Simulation summary

zinc-blende InAs in F-43m, Pb on In's site, charge +1
functional: DFT (PBEsol)
remark: the host's gap nearly or wholly closes in this functional
onsite force constant Φ_ii of the lead atom along any direction: 8.3 eV/Å²